Crystal & Space group & System & Functional & Remark & Result \\
\hline
Cu2O & Pn-3m, no. 224 & N incorporated on the O sublattice, total magnetization (μB): 1 for q = 0, 0 for q = -1 & HSE06 & such values missed their lab check & emission width at 0 K (electron capture at charge 0) 0.13 eV; emission width at 0 K (hole capture at charge -1) 0.12 eV \\
Ti3SiC2 & P6_3/mmc, no. 194 & vacancy-mediated Mo diffusion, on the Si sublattice, in a pair with one Si vacancy & r²SCAN & not checked against measurements & solute-vacancy binding energy (positive if they attract) -0.04 eV \\
fourth transition state in the aqueous cleavage of the Si-O bond of SiF2-O in the ring SiF2O(SiH2O) (a cluster model of strained SiO2) by H3PO4 & - & 3 further explicit waters, etchant at 1 mol/L, associative path; at this point: H transfer & B3LYP-D4/C-PCM & - & Si-O distance (bond to the leaving group) 1.855 Å; magnitude of the imaginary frequency 434 cm-1 \\
a-InGaZnO (In:Ga:Zn = 2:1:1) & - & O atom (bonded to 3 In and 1 Ga; 3.00 Å from the defect) at an O vacancy holding one H (charge -1; as H on metal; the missing O was bonded to 1 In, 2 Ga and 1 Zn; nearest metals Ga at 1.6 Å, Ga at 1.6 Å, Zn at 2.1 Å, In at 2.1 Å and In at 3.7 Å) & r²SCAN & such values missed their lab check; a learned potential made the glass; it may ionize in a larger cell; metals trap two of the electrons, and in HSE06 such forms are almost never as stable as charge +1 & quadrupole coupling C_Q of ¹⁷O -1.46 MHz; field-gradient asymmetry η 0.65 \\
pristine (0001) facet of β-phase Si3N4 & - & N atom (in C8H21N2Si; bonded to 2 C and Si, and to Si of the surface) of reacted SiH2(NEt2)2 (split into C8H21N2Si (on N and Si) and H (on Si)), adsorption density 0.67 nm⁻² & HSE06 ΔSCF on r²SCAN+rVV10 geometries & its lab check passed, but had no case like this; the surface is metastable, as it has a lower form; other products may be lower & core-level N 1s binding energy (from the vacuum level of the adsorbate-free surface, calibrated to one measured line) 405.99 eV; core-level N 1s binding-energy shift (relative to the substrate's own line) 3.34 eV \\
α-quartz SiO2(10-10) with 7.6 vicinal silanols per nm² & - & etch step (*O)Si(OH)3 + H2O(g) → *OH + Si(OH)4(g) (H2O breaking the last Si-O back bond; once the site has reacted with 2 H2O), 1.31 nm² cell & rev-vdW-DF2//r²SCAN+rVV10 & not checked against measurements & adsorption energy before reaction (negative if bound) -0.77 eV; reaction energy (from the separated reactants to the separated products) 0.71 eV; reaction energy (from the separated reactants to the adsorbed products, before desorption) -0.25 eV; desorption energy of the gaseous product 0.96 eV \\
bixbyite-structure In2O3(111) fluorinated to 3.4 F per nm² & - & reaction In* + 3 F* + 3 Htfac(g) → In vacancy + In(tfac)3(g) + 3 HF(g) (tfac = trifluoroacetylacetonate) at a top In atom (originally bonded to 3 O and 3 F), simulation cell with a 1.78 nm² cross-section parallel to the surface & RPBE//r²SCAN+rVV10 & r2SCAN+rVV10 missed its lab check on which materials etch & overall reaction energy per atom removed 3.24 eV \\
O vacancy near the a-Al2O3/monolayer-WSe2 interface & - & interface 2, depth 3.8 Å into a-Al2O3, 3 aluminum neighbors & HSE06+D3(BJ) & one site in one model; one charge is only metastable; not converged with the cell's size; a lower structure may be missing; this method missed its lab check; includes rebonding & vertical level above valence band of monolayer WSe2 (charge +1 to +2) -0.52 eV; relaxation energy after the vertical transition (charge +1 to +2) 2.66 eV; mass-weighted displacement ΔQ between the charge states (+2/+1) 9.5 amu^½ Å \\
a-InGaZnO (In:Ga:Zn = 1:2:1) & - & O atom (bonded to 2 Ga and 1 Zn; to 1 In, 2 Ga and 1 Zn without the defect; 2.68 Å from the defect) at an O vacancy (charge +2; the missing O was bonded to 1 In and 2 Ga; nearest metals Ga at 2.1 Å, Ga at 2.3 Å, In at 3.2 Å, In at 3.4 Å and Ga at 3.5 Å) & LAK on r²SCAN geometries & such values missed their lab check; a learned potential made the glass; the structure isn't a minimum in HSE06; includes a lasting rearrangement of the glass & quadrupole coupling C_Q of ¹⁷O 5.24 MHz \\
GaN(0001), with three F for every four top Ga atoms, after adsorbing 5.7 HF per nm² & - & removal of one surface atom as NH3(g), 1.05 nm² cell & HSE06//r²SCAN+rVV10 & not checked against measurements; a rebuilt layer, which a real surface needn't reach; an upper bound; the polar slab has an unscreened field & removal energy (at the easiest site found, with any ligands taken from the surface) 1.13 eV \\
a-InGaZnO (In:Ga:Zn = 2:3:1) & - & Ga atom (bonded to 5 O; 2.40 Å from the defect) at interstitial H (charge -1; as a hydroxyl; nearest metals Ga at 2.4 Å, Ga at 2.5 Å, In at 2.6 Å, Ga at 2.7 Å and In at 2.9 Å) & LAK on r²SCAN geometries & such values missed their lab check; a learned potential made the glass; it may ionize in a larger cell; metals trap two of the electrons, and in HSE06 such forms are almost never as stable as charge +1 & quadrupole coupling C_Q of ⁷¹Ga -21.6 MHz \\
Ir(111)/double-layer graphene coincidence interface containing Ru & - & solute on the most open Ir site, 0.83 nm² per solute atom, 13:16 surface-cell match, 13.9° rotation, graphene strain -0.5% and -0.5% & r²SCAN+rVV10 & not checked against measurements; an idealized interface, with no sites tried inside the graphene & segregation energy from a substitutional site in bulk Ir (negative if bound) 0.28 eV \\
B on C's site with added H near the interface of SiO2 on the polar faces of 4H-SiC & - & 1.3 Å into the 4H-SiC from interface 1, the Si face, (0001), of 4H-SiC against SiO2 & TASK & one site in one model; one charge is only metastable; its depth differs with its charge; the same calculation in HSE06 missed its lab check & transition level above valence band of 4H-SiC (+1/0) -0.18 eV \\
amorphous GaZnO_x (Ga/Zn = 5/1) & - & O atom (bonded to 2 Ga and 1 Zn at 1.80 to 1.98 Å), defect-free, melt-quenched sample 5 & HSE06 on r²SCAN geometries & such values missed their lab check; a learned potential made the glass & quadrupole coupling C_Q of ¹⁷O -5.48 MHz \\
abstraction reaction Al(CH3)3 + NH2 → Al(CH2)(CH3)2 + NH3 in the gas phase & - & - & PW6B95-D3(BJ)//ωB97X-D3(BJ) & - & reaction enthalpy at 298 K -35.2 kJ/mol \\
the reaction HCOOH* → HCOO* + H* on Rh(111) precovered with 3.0 CH2CHCH2 per nm² & - & 1.01 nm² cell & r²SCAN+rVV10//rev-vdW-DF2 & the same calculation in rev-vdW-DF2 missed its lab check on clean surfaces' barriers; any barrier to entering the layer is left out; the slab's lower magnetic state isn't used & energy of the transition state relative to the gas-phase reactant -0.63 eV \\